Calculated properties

linear response in r²SCAN run on Ti4ZnN2 in Cmcm finished: electron-phonon coupling parameter λ_el-ph = 0.24
Meep, on r²SCAN with the gap of HSE06 run on corundum-type Mg4Ta2O9 in P-3c1 finished: flat-lens zone efficiency at λ = 532 nm = 21.7 %
DFT (r2SCAN) run on CsHgTl4 in Pmma finished: calculated energy gap = 0.0 eV
DFT (r2SCAN) run on rutile titanium dioxide finished: TDDFT absorption depth at 30.4 nm = 11.5 nm, TDDFT absorption depth at 58.4 nm = 7.8 nm, reflectance at a wavelength of 30.4 nm from time-dependent density functional theory = 1.1 %, reflectance at a wavelength of 58.4 nm from time-dependent density functional theory = 8.1 %